First-principles data

trigonal RuCo2Si6 (space group #164) (uniaxially strained by -3% along [0001]) was studied in MACE-MPA-0 (machine-learned potential), where its volume equals 14 Å³/atom.